{"formula": "Sc2Co4NiZn3", "sg": "R-3m", "xc": "r²SCAN", "net moment [μB/atom]": 0.00}